First-principles data

crystal	space group	case	method	remark	result
tungstenite (tungsten disulfide)	P63/mmc	electrons as charge carriers	HSE06 + SOC	-	absolute Seebeck coefficient S(T = 900 K) at doping level N = 1e+18 cm⁻³ -754 μV/K; absolute Seebeck coefficient S(T = 900 K) at doping level N = 1e+19 cm⁻³ -556 μV/K; absolute Seebeck coefficient S(T = 900 K) at doping level N = 1e+20 cm⁻³ -358 μV/K; absolute Seebeck coefficient S(T = 900 K) at doping level N = 1e+21 cm⁻³ -168 μV/K
tetragonal ZrSnO4	I-4m2	free holes	r2SCAN + SOC	-	absolute Seebeck coefficient S(T = 900 K) at doping level N = 1e+18 cm⁻³ 913 μV/K; absolute Seebeck coefficient S(T = 900 K) at doping level N = 1e+19 cm⁻³ 715 μV/K; absolute Seebeck coefficient S(T = 900 K) at doping level N = 1e+20 cm⁻³ 517 μV/K; absolute Seebeck coefficient S(T = 900 K) at doping level N = 1e+21 cm⁻³ 322 μV/K
orthorhombic HZO	Cmmm	free holes	HSE06 + SOC	-	absolute Seebeck coefficient S(T = 900 K) at doping level N = 1e+18 cm⁻³ 722 μV/K; absolute Seebeck coefficient S(T = 900 K) at doping level N = 1e+19 cm⁻³ 524 μV/K; absolute Seebeck coefficient S(T = 900 K) at doping level N = 1e+20 cm⁻³ 328 μV/K; absolute Seebeck coefficient S(T = 900 K) at doping level N = 1e+21 cm⁻³ 153 μV/K
tetragonal Ba2S3	I41md	free holes	HSE06 + SOC	-	absolute Seebeck coefficient S(T = 900 K) at doping level N = 1e+18 cm⁻³ 726 μV/K; absolute Seebeck coefficient S(T = 900 K) at doping level N = 1e+19 cm⁻³ 528 μV/K; absolute Seebeck coefficient S(T = 900 K) at doping level N = 1e+20 cm⁻³ 329 μV/K; absolute Seebeck coefficient S(T = 900 K) at doping level N = 1e+21 cm⁻³ 133 μV/K
monoclinic HfZr2Pd4As4	Pm	free holes	r2SCAN + SOC	The undoped crystal's own electrons and holes change the coefficient by 10 μV/K or more up to 10²⁰ per cm³ at 300 K, up to 10²¹ at 600 K and up to 10²¹ at 900 K, and the second set's often at heavier doping and lower temperature too. Those values, of which some even have their sign reversed, hang on the overlap, and on giving electrons and holes the same relaxation time. r2SCAN can close a real gap. HSE06 gives these bands no gap	absolute Seebeck coefficient S(T = 900 K) at doping level N = 1e+18 cm⁻³ 8 μV/K; absolute Seebeck coefficient S(T = 900 K) at doping level N = 1e+19 cm⁻³ 9 μV/K; absolute Seebeck coefficient S(T = 900 K) at doping level N = 1e+20 cm⁻³ 14 μV/K; absolute Seebeck coefficient S(T = 900 K) at doping level N = 1e+21 cm⁻³ 44 μV/K
KCaF3	Pnma	electrons	HSE06 + SOC	-	absolute Seebeck coefficient S(T = 900 K) at doping level N = 1e+18 cm⁻³ -562 μV/K; absolute Seebeck coefficient S(T = 900 K) at doping level N = 1e+19 cm⁻³ -365 μV/K; absolute Seebeck coefficient S(T = 900 K) at doping level N = 1e+20 cm⁻³ -178 μV/K
orthorhombic AuAsTe	Pca21	free holes	r2SCAN + SOC	The undoped crystal's own electrons and holes change the coefficient by 10 μV/K or more up to 10¹⁸ per cm³ at 600 K and up to 10¹⁹ at 900 K, and the second set's often at heavier doping and lower temperature too. Those values, of which some even have their sign reversed, hang on the gap, and on giving electrons and holes the same relaxation time. r2SCAN usually makes a gap too narrow. HSE06 gives these bands a gap of 0.72 eV	absolute Seebeck coefficient S(T = 900 K) at doping level N = 1e+18 cm⁻³ -24 μV/K; absolute Seebeck coefficient S(T = 900 K) at doping level N = 1e+19 cm⁻³ 232 μV/K; absolute Seebeck coefficient S(T = 900 K) at doping level N = 1e+20 cm⁻³ 302 μV/K; absolute Seebeck coefficient S(T = 900 K) at doping level N = 1e+21 cm⁻³ 136 μV/K
tetragonal NaZnP	P4/nmm	free holes	HSE06 + SOC	-	absolute Seebeck coefficient S(T = 900 K) at doping level N = 1e+18 cm⁻³ 721 μV/K; absolute Seebeck coefficient S(T = 900 K) at doping level N = 1e+19 cm⁻³ 523 μV/K; absolute Seebeck coefficient S(T = 900 K) at doping level N = 1e+20 cm⁻³ 326 μV/K; absolute Seebeck coefficient S(T = 900 K) at doping level N = 1e+21 cm⁻³ 140 μV/K
monoclinic Ba2TaN3	C2/c	electrons as charge carriers	HSE06 + SOC	-	absolute Seebeck coefficient S(T = 900 K) at doping level N = 1e+18 cm⁻³ -661 μV/K; absolute Seebeck coefficient S(T = 900 K) at doping level N = 1e+19 cm⁻³ -463 μV/K; absolute Seebeck coefficient S(T = 900 K) at doping level N = 1e+20 cm⁻³ -269 μV/K; absolute Seebeck coefficient S(T = 900 K) at doping level N = 1e+21 cm⁻³ -116 μV/K
SrCaMg2Sn2	P3m1	electrons	HSE06 + SOC	-	absolute Seebeck coefficient S(T = 900 K) at doping level N = 1e+18 cm⁻³ -50 μV/K; absolute Seebeck coefficient S(T = 900 K) at doping level N = 1e+19 cm⁻³ -51 μV/K; absolute Seebeck coefficient S(T = 900 K) at doping level N = 1e+20 cm⁻³ -59 μV/K; absolute Seebeck coefficient S(T = 900 K) at doping level N = 1e+21 cm⁻³ -59 μV/K
defect chalcopyrite zinc thiogallate	I-4	free holes	r2SCAN + SOC	-	absolute Seebeck coefficient S(T = 900 K) at doping level N = 1e+18 cm⁻³ 794 μV/K; absolute Seebeck coefficient S(T = 900 K) at doping level N = 1e+19 cm⁻³ 595 μV/K; absolute Seebeck coefficient S(T = 900 K) at doping level N = 1e+20 cm⁻³ 398 μV/K; absolute Seebeck coefficient S(T = 900 K) at doping level N = 1e+21 cm⁻³ 206 μV/K
orthorhombic BaCl2·H2O	Pnma	free holes	r2SCAN + SOC	-	absolute Seebeck coefficient S(T = 900 K) at doping level N = 1e+18 cm⁻³ 786 μV/K; absolute Seebeck coefficient S(T = 900 K) at doping level N = 1e+19 cm⁻³ 588 μV/K; absolute Seebeck coefficient S(T = 900 K) at doping level N = 1e+20 cm⁻³ 391 μV/K; absolute Seebeck coefficient S(T = 900 K) at doping level N = 1e+21 cm⁻³ 202 μV/K
monoclinic Sr2Mg2P3	C2/m	free holes	HSE06 + SOC	-	absolute Seebeck coefficient S(T = 900 K) at doping level N = 1e+18 cm⁻³ 597 μV/K; absolute Seebeck coefficient S(T = 900 K) at doping level N = 1e+19 cm⁻³ 429 μV/K; absolute Seebeck coefficient S(T = 900 K) at doping level N = 1e+20 cm⁻³ 233 μV/K; absolute Seebeck coefficient S(T = 900 K) at doping level N = 1e+21 cm⁻³ 46 μV/K
orthorhombic LiB6C	Amm2	electrons as charge carriers	r2SCAN + SOC	-	absolute Seebeck coefficient S(T = 900 K) at doping level N = 1e+18 cm⁻³ -499 μV/K; absolute Seebeck coefficient S(T = 900 K) at doping level N = 1e+19 cm⁻³ -303 μV/K; absolute Seebeck coefficient S(T = 900 K) at doping level N = 1e+20 cm⁻³ -129 μV/K
tetragonal ZnIn2SnP4	I-42m	free holes	r2SCAN + SOC	-	absolute Seebeck coefficient S(T = 900 K) at doping level N = 1e+18 cm⁻³ 678 μV/K; absolute Seebeck coefficient S(T = 900 K) at doping level N = 1e+19 cm⁻³ 487 μV/K; absolute Seebeck coefficient S(T = 900 K) at doping level N = 1e+20 cm⁻³ 293 μV/K; absolute Seebeck coefficient S(T = 900 K) at doping level N = 1e+21 cm⁻³ 121 μV/K
BaCaMgSb2	Cmc21	electrons	r2SCAN + SOC	The undoped crystal's own electrons and holes change the coefficient by 10 μV/K or more up to 10¹⁸ per cm³ at 600 K and up to 10¹⁹ at 900 K, and the second set's often at heavier doping and lower temperature too. Those values hang on the gap, and on giving electrons and holes the same relaxation time. r2SCAN usually makes a gap too narrow. HSE06 gives these bands a gap of 0.64 eV	absolute Seebeck coefficient S(T = 900 K) at doping level N = 1e+18 cm⁻³ -173 μV/K; absolute Seebeck coefficient S(T = 900 K) at doping level N = 1e+19 cm⁻³ -318 μV/K; absolute Seebeck coefficient S(T = 900 K) at doping level N = 1e+20 cm⁻³ -162 μV/K; absolute Seebeck coefficient S(T = 900 K) at doping level N = 1e+21 cm⁻³ -73 μV/K
BiZn2VO6	P-1	electrons	r2SCAN + SOC	-	absolute Seebeck coefficient S(T = 900 K) at doping level N = 1e+18 cm⁻³ -813 μV/K; absolute Seebeck coefficient S(T = 900 K) at doping level N = 1e+19 cm⁻³ -615 μV/K; absolute Seebeck coefficient S(T = 900 K) at doping level N = 1e+20 cm⁻³ -416 μV/K; absolute Seebeck coefficient S(T = 900 K) at doping level N = 1e+21 cm⁻³ -217 μV/K
β-bismuth trifluoride	-	electrons as charge carriers	r2SCAN + SOC	-	absolute Seebeck coefficient S(T = 900 K) at doping level N = 1e+18 cm⁻³ -810 μV/K; absolute Seebeck coefficient S(T = 900 K) at doping level N = 1e+19 cm⁻³ -611 μV/K; absolute Seebeck coefficient S(T = 900 K) at doping level N = 1e+20 cm⁻³ -413 μV/K; absolute Seebeck coefficient S(T = 900 K) at doping level N = 1e+21 cm⁻³ -215 μV/K
monoclinic BiGaCl4	C2/c	free holes	r2SCAN + SOC	-	absolute Seebeck coefficient S(T = 900 K) at doping level N = 1e+18 cm⁻³ 773 μV/K; absolute Seebeck coefficient S(T = 900 K) at doping level N = 1e+19 cm⁻³ 574 μV/K; absolute Seebeck coefficient S(T = 900 K) at doping level N = 1e+20 cm⁻³ 376 μV/K; absolute Seebeck coefficient S(T = 900 K) at doping level N = 1e+21 cm⁻³ 174 μV/K
orthorhombic Ag2HgSI2	Cmc21	free holes	r2SCAN + SOC	-	absolute Seebeck coefficient S(T = 900 K) at doping level N = 1e+18 cm⁻³ 733 μV/K; absolute Seebeck coefficient S(T = 900 K) at doping level N = 1e+19 cm⁻³ 535 μV/K; absolute Seebeck coefficient S(T = 900 K) at doping level N = 1e+20 cm⁻³ 339 μV/K; absolute Seebeck coefficient S(T = 900 K) at doping level N = 1e+21 cm⁻³ 157 μV/K
MgCdTe2	P3m1	holes	r2SCAN + SOC	-	absolute Seebeck coefficient S(T = 900 K) at doping level N = 1e+18 cm⁻³ 642 μV/K; absolute Seebeck coefficient S(T = 900 K) at doping level N = 1e+19 cm⁻³ 445 μV/K; absolute Seebeck coefficient S(T = 900 K) at doping level N = 1e+20 cm⁻³ 256 μV/K; absolute Seebeck coefficient S(T = 900 K) at doping level N = 1e+21 cm⁻³ 96 μV/K
β-barium hydroxide	-	free holes	r2SCAN + SOC	The holes are so heavy that they may hop rather than move in bands, which the calculation assumes	absolute Seebeck coefficient S(T = 900 K) at doping level N = 1e+18 cm⁻³ 831 μV/K; absolute Seebeck coefficient S(T = 900 K) at doping level N = 1e+19 cm⁻³ 632 μV/K; absolute Seebeck coefficient S(T = 900 K) at doping level N = 1e+20 cm⁻³ 434 μV/K; absolute Seebeck coefficient S(T = 900 K) at doping level N = 1e+21 cm⁻³ 240 μV/K
La4As2O4S5	P1	holes	HSE06 + SOC	-	absolute Seebeck coefficient S(T = 900 K) at doping level N = 1e+18 cm⁻³ 729 μV/K; absolute Seebeck coefficient S(T = 900 K) at doping level N = 1e+19 cm⁻³ 530 μV/K; absolute Seebeck coefficient S(T = 900 K) at doping level N = 1e+20 cm⁻³ 331 μV/K; absolute Seebeck coefficient S(T = 900 K) at doping level N = 1e+21 cm⁻³ 124 μV/K
Ge2SeS	R3m	electrons	r2SCAN + SOC	The undoped crystal's own electrons and holes change the coefficient by 10 μV/K or more up to 10¹⁹ per cm³ at 600 K and up to 10¹⁹ at 900 K, and the second set's often at heavier doping and lower temperature too. Those values hang on the gap, and on giving electrons and holes the same relaxation time. r2SCAN usually makes a gap too narrow. HSE06 gives these bands a gap of 0.64 eV	absolute Seebeck coefficient S(T = 900 K) at doping level N = 1e+18 cm⁻³ -90 μV/K; absolute Seebeck coefficient S(T = 900 K) at doping level N = 1e+19 cm⁻³ -197 μV/K; absolute Seebeck coefficient S(T = 900 K) at doping level N = 1e+20 cm⁻³ -266 μV/K; absolute Seebeck coefficient S(T = 900 K) at doping level N = 1e+21 cm⁻³ -109 μV/K